First-principles data

Formula	Symmetry	Case	Method	Remark	Result
CH2OH adsorbed on Ir(211) precovered with 1.6 (EtCp) per nm²	-	1.82 nm² cell	RPBE//rev-vdW-DF2	the same calculation in rev-vdW-DF2 missed its lab check on clean surfaces; an adsorbed state may be short-lived; the clean surface's cell may differ in width	E_ads − E_ads(clean surface), positive if weaker 0.24 eV
clean anatase TiO2(101) surface	-	C atom (in C9H21O3Ti; bonded to H, O and 2 C; C-O 1.45 Å, C-C 1.51 to 1.52 Å; one of 2 alike) of the adsorbed product of the step Ti(OiPr)4 → Ti(OiPr)3* + OiPr*, adsorbate coverage of 0.86 per nm²	PBEsol ΔSCF on r2SCAN+rVV10 geometries	not checked against measurements; the product may have lower forms	core-level C 1s binding-energy shift (relative to C bonded to H, O and 2 C in gaseous Ti(OiPr)4) 0.14 eV
Ag_i in amorphous HfO2	-	for q = 0, averaged over cells with only the lowest-energy site of each counted	r2SCAN+rVV10 on r2SCAN geometries	not checked against measurements; a learned potential made the glass; an electronic state is unsure; the glass settled further in some cells	solution energy relative to bulk Ag 2.23 eV; solution energy referenced to the isolated Ag atom -0.94 eV
atomic I adsorbed on Al-terminated θ-CuAl2(001) precovered with 6.8 CH3 per nm²	-	1.46 nm² cell	rev-vdW-DF2	the surface itself rearranges; the layer rearranges into a higher form than its reference, and a lower one may exist	closest I(ads)–Al(surf) contact 2.78 Å
bare Ta(110) surface	-	surface Ta atom (bonded to 10 Ta, and to 2 C and 2 O of the adsorbate; level with the adsorbate-free surface's top heavy atom) beside reacted W(CO)6 (split into C5O5W (on Ta) and CO (on Ta)), adsorbate coverage of 0.81 per nm²	r2SCAN ΔSCF on r2SCAN+rVV10 geometries	its lab check passed, but had no case like this; other products may be lower	Ta 4f7/2 binding energy (referenced to the Fermi level, calibrated to one measured line) 22.40 eV; Ta 4f7/2 chemical shift referenced to the substrate's own Ta 4f7/2 line 0.83 eV; initial-state component of the Ta 4f7/2 binding energy shift with respect to the substrate line 0.77 eV; ΔBE_final(Ta 4f7/2) vs. substrate peak 0.06 eV
bare Nb(110)	-	ordered monolayer of the thiol C6H6S (R-SH → RS* + ½ H2, R = phenyl), 3.72 molecules per nm², 2 per cell	BEEF-vdW on rev-vdW-DF2 geometries	not checked against measurements	work function Φ of the uncoated substrate 4.67 eV
transition state of the gas-phase protolysis Cu(P(CH3)3)Cp + CH3OH → Cu(P(CH3)3)(CH3O) + CpH	-	on the S = 0 spin surface	ωB97X-D3(BJ)	-	absolute value of the imaginary frequency 762 1/cm; Σq_Hirshfeld (atoms of reactant 1) 0.24 e
gaseous BaCl2	-	name: barium dichloride	binary-encounter-Bethe (BEB) theory on G0W0 levels//ωB97X-D3(BJ)	this method missed its lab check; too low, as an outer core shell is left out	peak value of the total electron ionisation cross-section Q_ion 12.5 Å²
Al3YN4	#8	Ce incorporated on the Al sublattice (Ce(Al)), ordered compound, not a random alloy, Wyckoff site 2a, 4 × N at d_avg = 1.96 Å	DFT (r2SCAN)	-	r_min(Ce–N), charge state q = +1 2.20 Å; off-centre displacement of the Ce atom at charge +1 0.02 Å; r_min(Ce–N), charge state q = 0 2.28 Å; off-centre displacement of the Ce atom at charge 0 0.01 Å; r_min(Ce–N), charge state q = -1 2.30 Å; off-centre displacement of the Ce atom at charge -1 0.05 Å
In vacancy near the interface of Al2O3 on an In-terminated InP(001) surface	-	3.5 Å deep in InP, measured from interface 1 (upper cation-terminated (001) face of InP against Al2O3), 4 P neighbours	hybrid DFT (HSE06)	one site in one model; the defect moves or rebonds away from this site; includes a wider rearrangement of the stack; this method missed its lab check	effective electron correlation energy, U_eff, of the defect in charge state 0 0.10 eV; effective electron correlation energy, U_eff, of the defect in charge state -1 0.34 eV
hydroxylated wurtzite ZnO(0001), with 5.6 bridging OH per nm²	-	F atom (bonded to Si; one of 4 alike) of intact adsorbed SiF4, coverage 0.92 per nm²	r2SCAN on r2SCAN+rVV10 geometries	the slab has an unscreened polarization field; a bond of the surface opens	Bader effective charge of fluorine in the ground state -0.84 e; final-state partial charge on F from Bader analysis, including the charge of the core hole 0.01 e; Bader electron gain ΔN of the adsorbate in response to core ionization (overestimates the transferred charge) 0.14; initial-state F 1s CLS range over like atoms (max − min) 0.20 eV
borophosphosilicate glass (BPSG) with 3 B and 2 P atoms per 14 Si atoms (Si28B6P4O75 cell)	-	reaction B-O + CH3OH → B-OCH3 + H-O of one molecule with one B-O bond, attack on B in one BO3 unit, breaking a representative 1.35 Å bond to the O that bridges 1 B and 1 Si at 149°	r2SCAN on r2SCAN+rVV10 geometries	not checked against measurements; the glass is a bond-switching model; the energy may include a settling of the glass	energy of the molecular precursor state relative to the gas-phase molecule plus the empty glass 0.32 eV
amorphous GaZnO_x (Ga/Zn = 1/5)	-	Zn atom (bonded to 4 O at 1.89 to 1.99 Å), pristine structure from quench run 6	HSE06 on r2SCAN geometries	such values missed their lab check; a learned potential made the glass	⁶⁷Zn quadrupolar coupling constant C_Q 17.8 MHz
hydrogen interstitial close to the amorphous HfO2/amorphous SiO2 interface	-	0.1 Å inside a-HfO2 from interface 1, coordinated by 1 O (q = +1) or 1 Si (q = -1)	hybrid DFT (HSE06)	one site in one model; a metastable level; includes a wider rearrangement of the stack; the H stays a proton, with its electrons on the stack's own atoms; not converged with the cell's size; this method missed its lab check	(0/-1) charge transition level above the a-HfO2 VBM 2.15 eV; depth of the (0/-1) defect level below the conduction band edge of amorphous HfO2 3.40 eV; (0/-1) charge transition level above the a-SiO2 VBM 2.98 eV; depth of the (0/-1) defect level below the conduction band edge of amorphous SiO2 4.49 eV
Al_1 on monolayer MoSe2	-	-	transition-state theory on HSE06//r2SCAN+rVV10 with r2SCAN+rVV10's prefactor	the same calculation in r2SCAN+rVV10 missed its lab check on barriers	k_hop per path along the easiest direction (T = 25 °C) 4e+08 s⁻¹; k_hop per path along the easiest direction (T = 100 °C) 2.8e+09 s⁻¹; k_hop per path along the easiest direction (T = 250 °C) 2.6e+10 s⁻¹; k_hop per path along the easiest direction (T = 400 °C) 8.8e+10 s⁻¹
interstitial O in amorphous InGaZnO4 (cooled at 3 K/ps)	-	at a site where it rests at charge 0 as a peroxide ion, with O bonded to In at 2.19 Å, In at 2.22 Å, Zn at 2.26 Å, and O bonded to Ga at 2.10 Å, Zn at 2.11 Å	hybrid DFT (HSE06)	a learned potential made the glass; not checked against measurements, and a related check on crystals missed; a single hole may be bound too weakly; one site in one model	defect correlation energy U_eff -0.36 eV
aqueous cleavage of the Si-O bond of Si(OSiH3)2(OH)-OH (a cluster model of SiO2) by OH⁻	-	3 added explicit waters, c(etchant) = 1 mol/L, along the associative path	ωB97M-V/SMD//B3LYP-D4	this method missed its lab check; the change with temperature is unreliable	overall free-energy barrier ΔG‡ (80 °C, largest climb from the reactants or any earlier minimum) 57.0 kJ mol⁻¹; per-bond log10 TST rate (rate in s⁻¹) for 1 M etchant at T = 80 °C 4.4
vacant O site near the interface of the HfO2/SiO2 stack on the (110) face of Si	-	site bound to 2 Si in amorphous SiO2, 1.2 Å from interface 1, where SiO2 meets the upper (110) face of silicon	TASK	one site in one model; one charge is only metastable; the defect moves or rebonds away from this site; the same calculation in HSE06 missed its lab check	Fermi energy relative to the Si VBM at which charge states +2 and 0 are equally stable -0.76 eV; Fermi energy relative to the Si VBM at which charge states 0 and -1 are equally stable 1.22 eV
gaseous WOCl4(thf)	-	name: tetrachlorooxo(tetrahydrofuran)tungsten	ωB97M-V without VV10//ωB97X-D3(BJ)	not checked against measurements	static electronic polarizability (α_xx + α_yy + α_zz)/3 23.0 Å3
the reaction SiH2CH3* → SiHCH3* + H* on Ni/Si-terminated NiSi(010) (axes b < a < c)	-	-	harmonic transition-state theory on rev-vdW-DF2	this method missed its lab check on barriers; the path may not begin at the reactant's pose; no saddle, as the path falls straight to the products	log10 of the reverse rate constant in s⁻¹ at 300 °C, per site at unit coverages 7.8
the reaction CH3CH2I* → C2H5* + I* on Rh(111) precovered with 3.0 CH2CHCH2 per nm²	-	1.01 nm² cell	r2SCAN+rVV10//rev-vdW-DF2	the same calculation in rev-vdW-DF2 missed its lab check on clean surfaces' barriers; the slab's lower magnetic state isn't used	reaction barrier measured from the adsorbed reactant 0.42 eV; reverse reaction barrier with respect to separately adsorbed products 2.02 eV; transition-state energy relative to that on the clean surface, both referenced to the gas phase 0.42 eV
Ge(100)-(2×1), with one H on each dimer atom	-	etch step (*Ge)Ge(OH)3 + HF(g) → *GeH + GeF(OH)3(g) (HF breaking the last Ge-Ge back bond; once the site has reacted with 2 H2O), 1.28 nm² cell	HSE06-D3(BJ)//r2SCAN+rVV10	not checked against measurements	reactant adsorption energy (negative if bound) -0.53 eV
gaseous Ni(OH)(dmamp)⁺	-	doublet, cation of: (1-dimethylamino-2-methyl-2-propoxo)(hydroxo)nickel	ωB97X-D3(BJ)	-	minimum center–ligand bond length r(Ni–O) 1.689 Å; longest Ni–O distance from the central atom to a ligand 1.696 Å; d(Ni–N) 1.875 Å; smallest angle between Ni–N and Ni–O bonds at the same Ni atom 90 degrees; largest nitrogen–nickel–oxygen bond angle 107 degrees; O–Ni–O interatomic angle 163 degrees
β-Si3N4(0001) with surface densities of 6.0 nm⁻² for NH2 and 6.0 nm⁻² for NH	-	band of the rock of NH2 bonded to Hf and N (mixed with the twist of NH2 bonded to Hf and N; one mode per cell) at the reacting site after the step N-HfCl3* + N2H4 → N-HfCl2(NHNH2)* + HCl (earlier: HfCl4 binds at N-H and loses Cl as HCl), cell area 1.5 nm²	DFT (PBEsol)	not checked against measurements; the product may have lower forms; less sure, as it couples to atoms that were held	IR intensity per cell with the field normal to the surface 0.7 km/mol